| Crystal | Space group | Theory | Heat of formation [eV/atom] |
|---|---|---|---|
| FePm2LiO6 | R-3 | r²SCAN+U | -2.71 |